Calculated properties

Formula  Symmetry  System  Functional  Density of states within about 0.4 eV of the Fermi energy [states/eV per atom]
ZrPt6Zn5  Cmmm  -  DFT-HSE06  0.199
trigonal TaWMo2C4  P3m1, no. 156  -  DFT-r2SCAN  0.333
A15 niobium-tin  -  Sb substitutional on Nb, 1/24 substitution  DFT-PBEsol  0.932
YHf2Zr3N6  P-1  -  DFT-r2SCAN  0.294